lattice diffusion of Ti in Cu; RPBE (remark: the same calculation in r2SCAN missed its lab check); energy barrier for migration of the pair formed by Ti on a Cu site and a Cu vacancy: 0.63 eV